Within GGA-PBEsol, Cr substituting for Mg in akimotoite (MgSiO3) (space group R-3) (1 in 8) is found to have a cell spin magnetic moment of 4 μ_B and a highest spin magnetic moment among all atomic sites of 3.239 μ_B.
Within GGA-PBEsol, a substitutional Se impurity at the P site (Se_P) in KZnP (space group P63/mmc, no. 194) (1-in-8 replacement) (remark: doubtful) is found to have a cell spin magnetic moment of 0.357 μ_B and a highest spin magnetic moment among all atomic sites of 0.018 μ_B.
Within AM05, a substitutional F impurity at the O site (F_O) (next to 1 V) in iron vanadate (FeVO4) (space group Imma, no. 74) (1-in-16 replacement) (remark: doubtful: the moment doesn't fit the electron count, so bands are partly filled on this k-mesh) is found to have a cell spin magnetic moment of 0.543 μ_B and a highest spin magnetic moment among all atomic sites of 3.786 μ_B.
A neutral Tl vacancy (9-fold site) in Tl3FeCl5 (space group Fmmm) (36-atom cell) was studied in DFT-LDA, where its cell spin magnetic moment equals 17 μ_B and its highest spin magnetic moment among all atomic sites equals 3.430 μ_B.
Within rSCAN, a substitutional Rh impurity at the Ga site (Rh_Ga) in gallium(II) sulfide (GaS) (space group R-3m, no. 166) (1-in-14 replacement) is found to have a cell spin magnetic moment of 2 μ_B and a highest spin magnetic moment among all atomic sites of 1.157 μ_B.
Neutral interstitial B (B_i) in Ga3Al4BN8 (space group Cm, no. 8) (calculated in a cell of 48 atoms) was studied in GGA-PBEsol, where its cell spin magnetic moment equals 1 μ_B and its highest spin magnetic moment among all atomic sites equals 0.178 μ_B.
A substitutional Pt impurity at the Pd site (Pt_Pd) in Sr6PdNi (space group P-31c, no. 163) (1-in-4 replacement) was studied in HSE06 hybrid DFT (remark: doubtful), where its cell spin magnetic moment equals 0.000 μ_B.
Co substituting for Ga in InGaZnO4 (space group R3m) (1 in 4) was studied in r2SCAN meta-GGA (remark: doubtful), where its cell spin magnetic moment equals 2 μ_B and its highest spin magnetic moment among all atomic sites equals 1.764 μ_B.
A substitutional Ag impurity at the Ti site (Ag_Ti) in antiferrodistortive strontium titanate (1-in-8 replacement) was studied in HSE06 hybrid DFT (remark: doubtful), where its cell spin magnetic moment equals 0.500 μ_B and its highest spin magnetic moment among all atomic sites equals 0.214 μ_B.
A substitutional Co impurity at the Pt site (Co_Pt) in Rh7Pt (space group Fm-3m, no. 225) (1-in-4 replacement) was studied in GGA-PBEsol (remark: doubtful), where its cell spin magnetic moment equals 1.66 μ_B.
Neutral H in an interstitial position (H_i) in Mg3Cd2ZnS6 (space group P3m1, no. 156) (calculated in a cell of 48 atoms) was studied in r2SCAN meta-GGA (remark: doubtful: the moment doesn't fit the electron count, so bands are partly filled on this k-mesh), where its cell spin magnetic moment equals 0.778 μ_B and its highest spin magnetic moment among all atomic sites equals 0.065 μ_B.
Within LDA+U, a substitutional Nb impurity at the Se site (Nb_Se) in Na2H4NiSe2O10 (space group P-1, no. 2) (1-in-4 replacement) is found to have a cell spin magnetic moment of 3 μ_B and a highest spin magnetic moment among all atomic sites of 1.720 μ_B.
Within r2SCAN meta-GGA, Ga substituting for Be in Sr3BeN2O (space group P4/mmm) (1 in 4) is found to have a cell spin magnetic moment of 0.926 μ_B and a highest spin magnetic moment among all atomic sites of 0.029 μ_B.
Within HSE06 hybrid DFT, a substitutional Cd impurity at the Ag site (Cd_Ag) in CrAg3Se4 (space group P-43m, no. 215) (doped with 16.7% cadmium) is found to have a cell spin magnetic moment of 3.212 μ_B and a highest spin magnetic moment among all atomic sites of 2.700 μ_B.
A substitutional Er impurity at the Mg site (Er_Mg) in magnesium aluminate spinel (1-in-8 replacement) was studied in GGA-PBEsol (remark: doubtful), where its cell spin magnetic moment equals 2.142 μ_B and its highest spin magnetic moment among all atomic sites equals 2.172 μ_B.
Within mTASK, a substitutional Se impurity at the Cl site (Se_Cl) (2-fold site) in cesium strontium chloride (CsSrCl3) (space group P4/mbm, no. 127) (1-in-18 replacement) is found to have a cell spin magnetic moment of 1.008 μ_B.